Calculated properties

formula & symmetry & case & functional & remark & energy of substitution [eV] \\
\hline
Ba3Cr2O8 & R-3m & La substituting for Ba (10-fold site), 1 in 6 & PBEsol & - & -0.6 \\
Hf$_3$TaMn$_4$ intermetallic & No. 123 & Bi substituting for Ta, 1 out of 4 & MS0 & doubtful: it includes the strain energy of another functional's geometry & 2.1 \\
TiRuAl5 & P4/mmm & Zr substituting for Ti, 1 in 4 & HSE06 & - & -0.6 \\
Nb4InGaB2 & P-6m2 & Cd substituting for In, 1 in 4 & r2SCAN & - & 0.7 \\
MgO$_2$ (magnesium oxide) & No. 205 & Be substituting for Mg, 1 out of 16 & optB88-vdW & doubtful: it includes the strain energy of another functional's geometry & 1.6 \\
La$_6$RhCo intermetallic & No. 148 & Ru substituting for Rh, 1 out of 4 & r2SCAN+rVV10 & - & 0.7 \\
Ta$_3$V$_2$N$_5$ (tantalum vanadium nitride) & No. 187 & O substituting for N (site 1 of 3), 1 out of 20 & PBEsol & - & -1.0 \\
Ga2Al & P4/mmm & Ge substituting for Ga, 1 in 36 & MACE-MPA-0 (machine-learned potential) & - & 0.3 \\
PtMn & P4/mmm & Ta substituting for Mn, 1 in 16 & MACE-MPA-0 (machine-learned potential) & doubtful: it relaxed to a cell whose proportions differ from the given one's by over 8% & -0.6 \\
Ti$_3$SnO$_8$ (titanium tin oxide) & No. 3 & N substituting for O (site 2 of 4), 1 out of 32 & r2SCAN+D3(BJ)-ATM & doubtful: it includes the strain energy of another functional's geometry & 5.1 \\
In$_3$Ga$_5$P$_7$As & No. 25 & Al substituting for Ga (site 4 of 5), 1 out of 10 & HSE06 & doubtful: it includes the strain energy of another functional's geometry & -0.4 \\
Sr$_4$Zn intermetallic & No. 139 & Cu substituting for Zn, 1 out of 5 & r2SCAN+SOC & - & 0.6 \\